According to LDA, Ga2Al2NP3 (Cm) (remark: doubtful: the gap is so narrow that the bands may be inverted) has a harmonic average of the effective mass of holes over crystal directions of 0.249 mₑ.

According to r2SCAN, B2Al3N4P (I-4m2) (remark: doubtful) has a harmonic average of the effective mass of holes over crystal directions of 0.474 mₑ.

According to rVV10, CO2 (C2/c) (under 3 GPa pressure) has a harmonic average of the effective mass of holes over crystal directions of 2.602 mₑ.

At the HSE06+D3 level, CS2 (P4_2/mnm) (remark: doubtful) shows a harmonic average of the effective mass of holes over crystal directions of 1.124 mₑ.

At the MS0 level, Ga2BNP2 (Cm) shows a harmonic average of the effective mass of holes over crystal directions of 0.304 mₑ.

At the PBEsol level, BP (P42/mnm) (remark: doubtful: the gap is so narrow that the bands may be inverted) shows a harmonic average of the effective mass of holes over crystal directions of 0.382 mₑ.

At the LDA level, NbI5 (P-1) (under 4 GPa pressure) shows a harmonic average of the effective mass of holes over crystal directions of 0.397 mₑ.

At the mTASK level, LiTiIrSn (F-43m) shows a harmonic average of the effective mass of holes over crystal directions of 0.675 mₑ.

According to r2SCAN, C16H4Cl4P4 (P-1) has a harmonic average of the effective mass of holes over crystal directions of 2.078 mₑ.

According to PBEsol, Ba2Mg3Sb2O2 (I4/mmm) has a harmonic average of the effective mass of holes over crystal directions of 0.335 mₑ.

According to HSE06+D3, C4H16B5NO11 (P1) (remark: doubtful) has a harmonic average of the effective mass of holes over crystal directions of 7.441 mₑ.

According to rev-vdW-DF2, HfSn4Se10 (P-3m1) (-1.5% isotropic strain within the (0001) plane) has a harmonic average of the effective mass of holes over crystal directions of 0.287 mₑ, an E(ε) − E(0) of 4.552 meV per atom and a half-trace of the in-plane stress tensor (compression negative) of -1.871 GPa.